## Fr2YbCl4 in I4/mmm
r2SCAN+rVV10 results
average volume of francium atoms by Bader partitioning: 43.7 Å³
average volume of ytterbium atoms by Bader partitioning: 15.6 Å³
average volume of chlorine atoms by Bader partitioning: 34.3 Å³

## CrMoO4 in Cmmm
r2SCAN+U results
average volume of chromium atoms by Bader partitioning: 7.7 Å³
average volume of molybdenum atoms by Bader partitioning: 9.4 Å³
average volume of oxygen atoms by Bader partitioning: 11.6 Å³

## NbFeNiRh in Pmmm
DFT-r2SCAN results
Re(ε) at 633 nm: 8.5
optical dielectric constant (imaginary part, 633 nm): 50

## PdRhTeO6 in P-31c
DFT-r2SCAN results
occupation n_4d per Pd atom: 8.2
mean energy of the filled palladium 4d states measured from the Fermi level: -3.02 eV
occupation n_4d per Rh atom: 7.1
mean energy of the filled rhodium 4d states measured from the Fermi level: -2.83 eV
occupation n_5s per Te atom: 0.8
mean energy of the filled tellurium 5s states measured from the Fermi level: -10.48 eV

## GaTeCl in Pnnm
r2SCAN+rVV10 results
electron effective mass m*: 0.47 m_0

## SrNiF6 in R-3
r2SCAN+U results
single-crystal elastic constant C15: -17.2 GPa

## SiP2O7 in Pa-3
DFT-r2SCAN results
average partial charge on silicon by Bader partitioning: 3.42 e
average partial charge on phosphorus by Bader partitioning: 3.96 e
average partial charge on oxygen by Bader partitioning: -1.62 e

## CrIrO4 in Cmmm
r2SCAN+U results
lightness (L*): 51
CIE a*: 12
CIE b*: 0.00
chroma (C*_ab): 12

## CsScP2Se4S3 in C2
r2SCAN+rVV10 results
d_NN(P–S): 2.02 Å
d_NN(P–Se): 2.18 Å
d_NN(Sc–S): 2.60 Å
d_NN(Cs–S): 3.58 Å

## K2Eu(CO3)2 in R-3m
r2SCAN shifted to the HSE06 gap results
refractive index in the long-wavelength limit: 1.62
optical permittivity ε_opt: 2.64
index of refraction at 589 nm: 1.66
Δn(λ → ∞): 0.139
birefringence (λ = 589 nm): 0.157
E_onset (direct absorption, α = 1/μm): 2.92 eV

## CrRh4 in I4/mmm
DFT-r2SCAN results
DOS at E_F: 1.01 per eV per atom

## Cr2VSe4 in C2/m
DFT-r2SCAN results
single-crystal elastic constant C46: 6.6 GPa

## HfGeMoO6 in P42nm
r2SCAN+U results
E_form: -2.6 eV/atom

## KMnSn3O8 in Cm
DFT-HSE06 results
computed band-gap energy: 1.5 eV

## LaMg4Cu2 in Cmmm
DFT-r2SCAN results
unscreened free-carrier plasma energy ħω_p: 5.44 eV
minimum principal-axis bare plasma energy ħω_p,min: 4.66 eV
ħω of the lowest plasmon: 11.20 eV
−Re(ε)/Im(ε) at a wavelength of 633 nm: 0.91
fraction of incident sunlight absorbed by an opaque specimen: 26 %
visible transmittance T_vis at a film thickness of 10 nm: 31 %

## La5BiTe5 in C2/m
r2SCAN+rVV10 results
DOS at E_F with SOC: 0.38 per eV per atom

## Li2ScIO6 in R3
DFT-r2SCAN results
volume per atom: 10 Å^3/atom

## Ba2GaBiO in P21/m
r2SCAN shifted to the HSE06 gap + spin-orbit coupling results
computed E_onset − E_g: 0.07 eV
E_onset (direct absorption, α = 10/μm): 1.36 eV
α_direct at λ = 589 nm: 39 per μm
ideal solar cell efficiency η (thickness L = 0.5 μm, direct absorption): 10.9 %

## Ta5Sb4 in I4/m
DFT-r2SCAN results
Sb-site V_zz: -14.6 ×10²¹ V/m²
asymmetry parameter of the electric field gradient at Sb: 0.52
Sb quadrupolar coupling constant C_Q (absolute value): 191 MHz
maximum antimony nuclear quadrupole resonance (NQR) frequency: 54.8 MHz

## NpHTeI in R3m
r2SCAN+rVV10 results
H-site V_zz: -0.47 ×10²¹ V/m²
asymmetry parameter of the electric field gradient at H: 0.00
H quadrupolar coupling constant C_Q (absolute value): 0.032 MHz
maximum hydrogen nuclear quadrupole resonance (NQR) frequency: 0.024 MHz
Te-site V_zz: -14.4 ×10²¹ V/m²
asymmetry parameter of the electric field gradient at Te: 0.01

## MnCu5Au4 in C2/m
DFT-r2SCAN results
maximum sphere-projected spin moment: 4.14 μB

## Li3PrPm2Se6 in C2/m
DFT-r2SCAN results
m_h* (⊥ ab plane): 0.34 m_0
b-axis hole mass m_h,b: 1.9 m_0
a-axis hole effective mass: 1.9 m_0

## ZrPdZn in Cmcm
DFT-r2SCAN results
spectral width of the indefinite-permittivity range: 0.00 eV
mean ε2 over 800–2500 nm (interband only, no Drude term): 35

## NpAuGa in P63/mmc
DFT-r2SCAN results
occupation n_6d per Np atom: 2.3
mean energy of the filled neptunium 6d states measured from the Fermi level: -3.03 eV
occupation n_5f per Np atom: 4.2
mean energy of the filled neptunium 5f states measured from the Fermi level: -1.00 eV
occupation n_5d per Au atom: 9.4
mean energy of the filled gold 5d states measured from the Fermi level: -5.26 eV